Task: estimate the GGA-PBEsol result for Cu2ZnSiSe2Te2 (C2).
Answer: lowest optical phonon at the zone centre (negative if imaginary) 55.74 cm⁻¹

Task: estimate the r²SCAN+D3(BJ)-ATM result for SrPtCuGa2 (P4/nmm) ((001)-plane biaxial strain: +1%).
Answer: volume 19.2 Å³ per atom

Q: What does mBEEF give for Li3SbSe4 (I4/mmm)?
A: The density of states within about 0.2 eV of the Fermi level is 0.587 states/eV per atom.

Task: estimate the rVV10 result for Al3InS4F4 (P3m1).
Answer: volume 20.1 Å³ per atom